DFT results

CdAt2 (C2/m, #12), zinc-on-cadmium substitution, 1 in 12
functional: DD-PBE0
calculated largest eigenvalue gap in the neighborhood of the Fermi level: 2.109 eV
calculated occupied-unoccupied gap: 2.109 eV

Sr2AuBi, (110)-oriented film, about 8 Å thick, with Sb for the outermost Bi
functional: HSE06
calculated electronic band gap: 0.25 eV